Crystal; Space group; Case; Method; Result
rutile germanium oxide; -; (001) surface, film thickness 7.2 Å; revTPSS; ionisation energy 7.05 eV
TiHfSrBaO6; Pmmm; -; GGA-PBE; average distance from Hf to its 5 nearest neighbors 2.072 Å
ZrOS; P213; (001) surface, 11.4 Å film; DFT-LDA; ionisation energy 5.05 eV
VTa2C3; Immm; (001) surface, film thickness 9.2 Å; MACE-MPA-0 (machine-learned potential); surface energy γ 2.73 J m⁻²